First-principles data

Task: estimate the PBEsol result for the CrCuO₄(111) surface (space group Cmcm).
Answer: work function 6.90 eV

Task: estimate the r²SCAN result for the AlMgSc(112̄0) surface (space group P6₃/mmc).
Answer: work function 4.03 eV